PET-OMAD-S (machine-learned potential) run on Y2SiGe3 in #20 finished: ΔHf = -0.60 eV/atom
r2SCAN+rVV10 run on V4CrMo3 in Fmmm finished: electronic DOS in a window of about ±0.2 eV centered on the Fermi energy = 0.908 states/eV per atom
DFT (PBEsol) run on L11 PtPd finished: mean atomic volume = 14.7 Å^3/atom
DFT (PBEsol) run on CdHfN2 in #166 finished: calculated VBM–CBM gap = 1.73 eV
HSE12s run on BaMg2Au2 in #139 (remark: without LO-TO splitting) finished: highest optical phonon frequency at Γ = 246 cm^-1
RPA@r2SCAN run on Ca2OsO6 in #147 finished: ΔHf = -1.97 eV/atom
WC run on LiCu3TiSe4 in #215 (remark: without LO-TO splitting) finished: highest optical phonon frequency at Γ = 348 cm^-1
r2SCAN meta-GGA run on LaAu2Cu2 in #139 finished: electronic DOS in a window of about ±0.2 eV centered on the Fermi energy = 0.419 states/eV per atom, directionally averaged bare plasma frequency = 4.923 eV, basal-plane Drude plasma energy ħω_p = 4.934 eV, Drude plasma energy ħω_p along the c axis = 4.902 eV, directionally averaged resistivity–mean free path product = 14.44 10⁻¹⁶ Ω m², in-plane ρλ product = 14.60 10⁻¹⁶ Ω m²
HSE06 hybrid DFT run on Au2HgCl3I in P1 finished: calculated VBM–CBM gap = 1.96 eV
PBEsol+D3 run on Mg3CdZn4S8 in #156 (remark: doubtful: it includes the strain energy of another functional's geometry) finished: ΔHf = -1.12 eV/atom
PBEsol+D3 run on Ba4Se3Te in I4/mmm finished: ΔHf = -1.95 eV/atom
r2SCAN meta-GGA run on BaSr2ZrSn2O9 in #156 (remark: without LO-TO splitting) finished: highest optical phonon frequency at Γ = 819 cm^-1
r2SCAN meta-GGA run on Sc4AsP2Bi in P2/m finished: calculated VBM–CBM gap = 0.00 eV
MACE-MPA-0 (machine-learned potential) run on HfMn3CuZn in #160 finished: ΔHf = -0.06 eV/atom
rSCAN run on HfAg in #129 finished: electronic DOS in a window of about ±0.2 eV centered on the Fermi energy = 0.512 states/eV per atom, average Fermi velocity = 4.650 10⁵ m/s
DFT (PBEsol) run on MgY2ScO in #123 finished: minimum optical phonon frequency ω_min at the Γ point (imaginary modes negative) = 116.8 cm^-1
LAK run on L12 TiPd3 in Pm-3m, +3% uniaxial strain along [111] finished: strain-induced change in total energy = 10.11 meV atom⁻¹, uniaxial stress σ (positive in tension) = 6.775 GPa
r2SCAN meta-GGA run on SnPbTi2O6 in #99 finished: hole effective mass mh* harmonically averaged over directions = 0.582 mₑ
HISS run on TaCuZn2 in #123 finished: mean atomic volume = 14.4 Å^3/atom
SevenNet-l3i5 (machine-learned potential) run on MoGeSi in #12 finished: minimum optical phonon frequency ω_min at the Γ point (imaginary modes negative) = 119.2 cm^-1
r2SCAN+D3(BJ) run on monteponite (cadmium oxide), -2.4% [001] uniaxial strain finished: electronic DOS in a window of about ±0.2 eV centered on the Fermi energy = 0.030 states/eV per atom, strain-induced change in total energy = 3.972 meV atom⁻¹, uniaxial stress σ (positive in tension) = -4.222 GPa
MACE-MPA-0 (machine-learned potential) run on Ga5P4Sb in #8 (remark: without LO-TO splitting) finished: highest optical phonon frequency at Γ = 353 cm^-1
r2SCAN meta-GGA run on BiTaS4 in #88 finished: calculated minimum direct band gap = 1.288 eV
DFT (PBEsol) run on Ga2AlNP2 in #44 finished: bulk modulus K = 108 GPa